optB88-vdW//PBE0-D3(BJ) run on gas-phase reaction Al(N(CH3)2)2(dmap) → Al(CH3N(CH3)CH2CH(CH2)O)(N(CH3)2) + HN(CH3)2, dmap: 1-dimethylamino-2-propoxide (remark: the same calculation in ωB97M-V missed its lab check on main-group barriers) finished: one-step enthalpy of activation, 298 K = 205.4 kJ mol⁻¹
ωB97M(2)//PBE0-D3(BJ) run on gas-phase reaction ZnEt2 → ZnHEt + C2H4 (remark: not checked against measurements) finished: Δ‡H at 298 K (one step) = 190.3 kJ mol⁻¹